DFT results

Li₂AgInCl₆ (No. 146), Pb substitutional on In (PbIn), 1/4 substitution by MACE-MPA-0 (machine-learned potential) => substitution energy 0.47 eV
rhombohedral molybdenum diboride, Mg substitutional on Mo (MgMo), 1/8 substitution by DFT (LDA) (remark: doubtful: it includes the strain energy of another functional's geometry) => substitution energy 2.12 eV
Ga2AlAs3 (Cc), Sn substituting for As (site 3 of 3), 1 in 24 by DFT-PBEsol (remark: doubtful) => substitution energy 1.68 eV
Hf₅TiC₃N₃ (No. 156), O substitutional on N (ON) (site 2 of 3), 1/9 substitution by DFT-PBEsol => substitution energy -1.30 eV
molybdenum mononitride (MoN) (No. 156), In substitutional on Mo (InMo), 1/18 substitution by DFT-PBEsol => substitution energy 2.74 eV
ordered In₀.₅Al₀.₅Sb (No. 160), Ge substitutional on Al (GeAl), 1/7 substitution by DFT-PBEsol => substitution energy 1.02 eV
ordered Mg₀.₁₂₅Cd₀.₁₂₅Hg₀.₇₅S (No. 111), Te substitutional on S (TeS) (next to 1 Cd and 3 Hg), 1/16 substitution by r²SCAN+rVV10+SOC (remark: doubtful: it includes the strain energy of another functional's geometry) => substitution energy 0.53 eV
Ba8AuN2 (P-1), P substituting for N, 1 in 6 by DFT-PBEsol (remark: doubtful: the cells may differ in a second way, such as a distortion that only some of them made, so their differences needn't come from the stated change) => substitution energy -0.39 eV